r²SCAN+rVV10 gives an isolated ZnO(0001) slab of 4 cation planes built from the P6_3mc wurtzite phase (2×2 supercell, 2 F⁻ adsorbed on the positive surface and as many H⁺ on the negative surface per 36 Å² cell) (remark: not checked against measurements) an in-plane surface stress τ in the direction of the 6.46 Å cell vector (positive in tension) of 0.91 N/m, a surface stress σs perpendicular to the 6.46 Å cell vector (negative if compressive) of 0.81 N/m and a magnitude of the shear component of the surface stress along the 6.46 Å axis of 0.08 N/m. ωB97X-D3(BJ) gives the bimolecular gas-phase addition step H2O + WOCl4 → W(OH)2Cl4 a hydrogen–oxygen distance across the broken bond in the product of 4.22 Å, a Mayer bond order (MBO) of the cleaved H–O bond in the product of 0.00, a length of the newly formed W–O bond in the product of 1.84 Å, a Mayer bond order between the newly bonded W and O atoms in the product of 1.32, a length of the newly formed H–O bond in the product of 0.97 Å and a Mayer bond order between the newly bonded H and O atoms in the product of 0.92.